| Formula | Symmetry | Case | Theory | Remark | Average volume per atom [Å3/atom] |
|---|---|---|---|---|---|
| Ta4VPd | No. 38 | +2% uniaxial strain along [100] | MACE-MPA-0 (machine-learned potential) | - | 17.0 |
| BiMnO3 | No. 146 | - | DFT-PBEsol | not the ground state | 11.9 |
| SrAg2GeS2Se2 | P1 | - | DFT-HSE06 | - | 24.5 |
| Hf4Co2Cu | No. 166 | - | DFT-PBEsol | - | 17.1 |
| SnGe11 | No. 21 | - | DFT-PBEsol | - | 23.9 |
| AlB3N2P2 | No. 25 | - | DFT-PBEsol | - | 11.7 |
| InSeCl | No. 59 | - | r2SCAN+D3(BJ) | - | 25.9 |
| Ca3HfMn2O9 | No. 164 | - | DFT-PBEsol | - | 11.2 |
| K2NbBr4I2 | No. 139 | - | SOGGA | - | 33.0 |
| Mn7Fe2O6 | No. 12 | - | PET-OMat-S (machine-learned potential) | doubtful: it relaxed to a cell whose proportions differ from the given one's by over 8% | 14.6 |
| PtPd2Cu9 | No. 123 | -3% uniaxial strain along [100] | DFT-r2SCAN | - | 12.4 |
| Ba2SrY3Ag3Sn3 | No. 44 | - | HSE12 | - | 29.7 |